Zr-W-Au compound Zr2WAu (#123) | r2SCAN | density 12.11 g/cm³ | mean nearest-neighbour distance 2.901 Å | unit-cell edge length a 3.403 Å | lattice parameter c 6.670 Å | W-site bond length averaged over the 8 nearest neighbours 2.873 Å